Simulation summary

Task: estimate the DD-PBE0 on HSE06 geometries result for As on N's site next to Mn on Ga's site in wurtzite GaN (P63mc) (charge +2, spin 1, about C3v symmetry, nucleus: Ga with 4 N at 1.94 to 1.98 Å, 4.75 Å from the atom with the most spin) (remark: the isotropic part lacks core polarization).
Answer: gallium-69 contact hyperfine constant 1.67 MHz and ⁶⁹Ga anisotropic hyperfine parameter b (A∥ = a + 2b) 0.43 MHz

Task: estimate the r²SCAN on HSE06 geometries result for F on O's site next to Li on Ga's site in β-Ga2O3 (C2/m) (charge 0, spin 1/2, on the Ga site with 4 O at a mean 1.84 Å and the O site with 3 Ga at a mean 1.91 Å, about C1 symmetry, nucleus: Ga with 4 O at 1.82 to 1.86 Å, 3.31 Å from the atom with the most spin) (remark: the isotropic part lacks core polarization; in a test radical the isotropic part was over 25% off the all-electron value).
Answer: gallium-69 contact hyperfine constant -21.1 MHz and ⁶⁹Ga anisotropic hyperfine parameter b (A∥ = a + 2b) 0.61 MHz

Q: What does HSE06 give for the Mg–Zn complex (Mg_Ga–Zn_Ga) in gallium phosphide (charge -1, spin 1/2, about Cs symmetry, nucleus: Ga with 4 P at 2.32 to 2.37 Å, 2.32 Å from the atom with the most spin, mean of 2 alike) (remark: probably depends on the cell's size; the isotropic part lacks core polarization)?
A: The gallium-69 contact hyperfine constant is -45.6 MHz and the ⁶⁹Ga anisotropic hyperfine parameter b (A∥ = a + 2b) is -1.06 MHz.